Calculated properties

Task: estimate the harmonic transition-state theory on RPBE//rev-vdW-DF2 result for the elementary step NH* + O* → OH* + N* on RuAl(100) with Al termination (remark: a lower minimum lies just before the saddle).
Answer: log10 k_fwd (s⁻¹ per site, unit coverages) at 200 °C 5.7, log10 k_fwd (s⁻¹ per site, unit coverages) at 300 °C 6.9 and log10 k_fwd (s⁻¹ per site, unit coverages) at 400 °C 7.7

Q: What does r²SCAN+rVV10 give for (3-aminopropyl)triethoxysilane adsorbed on TiN(111), with a full layer of O in the places of the next N (coverage 0.68 per nm², intact) (remark: not checked against measurements; an idealized termination; a bond of the surface opens)?
A: The adsorption energy, defined as E(adsorbate/surface) − E(surface) − E(free adsorbate) is -1.89 eV.

Task: estimate the RPBE on r²SCAN geometries result for one impact of a neutral 6.8 eV Xe atom on adsorbate-free Pt(111) (incidence angle 45° from the surface normal, impact parameters 1.61 and 1.20 Å to two top-layer Pt atoms, slab at 0 K, at peak force on the projectile) (remark: not checked against measurements; one trajectory, not a mean).
Answer: P.E. w.r.t. the resting slab and a non-interacting projectile 2.38 eV

Q: What does DFT-r2SCAN give for BaSb3 in C2/m (r2SCAN structure, axes c < b < a) (remark: without dispersion, so weakly bound layers or chains may lie too far apart)?
A: The average Fermi velocity is 5.44 ×10⁵ m/s.

Task: estimate the ωB97X-D3(BJ) result for gaseous 2-C5F8 (name: octafluoro-2-pentyne).
Answer: ZPE 1.430 eV

Q: What does scalar-relativistic MP2 give for a pair of neutral He and Tl atoms in vacuum (zero of energy at infinitely separated atoms, lowest electronic state obtained) (remark: not checked against measurements; lacks spin-orbit coupling, which matters here)?
A: The pair potential V(r) at r = 0.6 Å is 163.4 eV, the pair potential V(r) at r = 0.7 Å is 100.1 eV, the pair potential V(r) at r = 0.8 Å is 63.70 eV, the pair potential V(r) at r = 0.9 Å is 41.45 eV, the pair potential V(r) at r = 1 Å is 27.34 eV and the pair potential V(r) at r = 1.1 Å is 18.26 eV.

Q: What does DFT (LDA) give for polar orthorhombic (Pca21) Hf0.5Zr0.5O2 with Ge on 6.25% of the cation sites (clamped to the polar phase's (001) plane at +3% biaxial strain, in its own lowest orientation, one quasi-random Hf15Zr15Ge2O64 cell) (remark: not checked against measurements; the best-oriented polar phase is strongly distorted)?
A: The shortest pseudocubic lattice parameter is 4.886 Å, the middle pseudocubic lattice parameter is 5.126 Å and the longest pseudocubic lattice parameter is 5.371 Å.

Q: What does scalar-relativistic PBE0 give for a pair of neutral Cr and Se atoms in vacuum (zero of energy at infinitely separated atoms, lowest electronic state obtained) (remark: not checked against measurements)?
A: The pair potential V(r) at r = 2 Å is -2.106 eV.

Task: estimate the r²SCAN+rVV10 result for one Ir atom on free-standing monolayer 1T-PtSe2 with one Se vacancy in the upper face (where it lands from above, in a periodic sheet of 47 atoms).
Answer: HOMO energy relative to the vacuum level on the atom's side -5.68 eV and lowest unoccupied level relative to vacuum on the atom side -4.79 eV

Q: What does HSE06-D3(BJ)//r²SCAN+rVV10 give for an inhibitor layer of ethanol (bound by EtOH + OH* → C2H5O* + H2O) on Cu2O(100) with a bridging OH density of 5.6 nm⁻², as a model of the native oxide on Cu (1.43 nm² of surface per supercell) (remark: r2SCAN+rVV10 missed its lab check on layers' densities and losses)?
A: The ΔE_rxn per added molecule, 4.2 → 4.9 nm⁻² is -0.15 eV and the ΔE_rxn per added molecule, 4.9 → 5.6 nm⁻² is -0.17 eV.

Task: estimate the ωB97M-V//ωB97X-D3(BJ) result for the gas-phase dissociative ionization e⁻ + Ga(NHMe) → Ga + NHMe⁺ (rearranged) + 2 e⁻ (remark: not checked against measurements).
Answer: thermochemical reaction threshold ΔE(0 K) 9.25 eV

Q: What does r²SCAN+rVV10 give for planar-constrained hexagonal h-Ga0.75Sc0.25N with 2.08% of the cations replaced by Lu (fully relaxed Ga35Sc12LuN48 supercell, one special quasi-random structure)?
A: The average Bader charge per Ga atom is 1.68 e, the average Bader charge per Sc atom is 1.90 e, the average Bader charge per Lu atom is 1.94 e and the average Bader charge per N atom is -1.74 e.